[PBEsol] SnAgMg (P63/mmc) (remark: doubtful): electronic density of states near the Fermi level (within about 0.2 eV) = 0.429 states/eV per atom